Q: What does DFT-PBEsol give for Zn2NiFe in #123?
A: The formation energy is -0.12 eV per atom.

Task: estimate the DFT (LDA) result for TiCrMnAl in F-43m (remark: doubtful: it includes the strain energy of another functional's geometry).
Answer: formation energy -0.05 eV per atom

Task: estimate the r2SCAN+D3(BJ)-ATM result for AlInAg2Sc4 in #166 (remark: doubtful: it includes the strain energy of another functional's geometry).
Answer: formation energy -0.42 eV per atom

Task: estimate the optB88-vdW result for Mo6BaKTe6 in #174.
Answer: formation energy -0.55 eV per atom

Q: What does DFT-HSE06 give for HgZnMg2Te4 in #6?
A: The formation energy is -0.73 eV per atom.

Q: What does MACE-MPA-0+D3(BJ) (machine-learned potential) give for BiBa2Sb3O8 in #8?
A: The formation energy is -2.01 eV per atom.

Q: What does rVV10 give for a two-dimensional crystal of SnTiSSe3 in #8 (1 ML)?
A: The formation energy is -0.61 eV per atom.

Q: What does DFT-r2SCAN give for Al3ZnSc3Si2 in #189?
A: The formation energy is -0.61 eV per atom.

Task: estimate the DFT-PBEsol result for ZrScTe in #129.
Answer: formation energy -0.82 eV per atom

Q: What does HSE06+D3(BJ) give for a sheet of V2Se in P4/nmm (1 layer) (remark: doubtful: it includes the strain energy of another functional's geometry)?
A: The formation energy is -0.39 eV per atom.

Q: What does SevenNet-l3i5 (machine-learned potential) give for Ga4CoSc5 in #123?
A: The formation energy is -0.59 eV per atom.

Q: What does DFT-PBEsol give for CdLiKO2 in #12?
A: The formation energy is -1.37 eV per atom.

Task: estimate the DFT-PBEsol result for Al2Cu4Ni in #160.
Answer: formation energy -0.08 eV per atom

Task: estimate the DFT-PBEsol result for Cs8Rb2KNaAs4 in Imm2.
Answer: formation energy -0.30 eV per atom

Q: What does OFR2 give for AlGaPd in #107 (remark: doubtful: it includes the strain energy of another functional's geometry)?
A: The formation energy is -0.50 eV per atom.

Task: estimate the DFT-HSE06 result for Mn2Au4Pd3 in C2/m (remark: not the ground state).
Answer: formation energy -0.42 eV per atom

Q: What does r2SCAN+rVV10 give for MnHf3Sc3Se2 in #189?
A: The formation energy is -0.73 eV per atom.

Q: What does PET-OMAD-S (machine-learned potential) give for AlCuIrHf in #216?
A: The formation energy is -0.64 eV per atom.

Q: What does BEEF-vdW give for Sn3In5Cu4 in #121 (remark: doubtful: it includes the strain energy of another functional's geometry)?
A: The formation energy is 0.04 eV per atom.

Q: What does DFT-PBEsol give for ordered Sr1.25Ca0.75Ni in #1?
A: The formation energy is -0.05 eV per atom.

Q: What does DFT (LDA) give for Ca6Cu2N4SO in I4/mmm (remark: doubtful: it includes the strain energy of another functional's geometry)?
A: The formation energy is -1.30 eV per atom.

Q: What does MACE-MPA-0 (machine-learned potential) give for Ti3YO6 in #146?
A: The formation energy is -3.13 eV per atom.

Task: estimate the DFT-PBEsol result for Zn2PdHf in #216.
Answer: formation energy -0.44 eV per atom

Q: What does DFT-HSE06 give for Al6InSb7 in #160?
A: The formation energy is -0.27 eV per atom.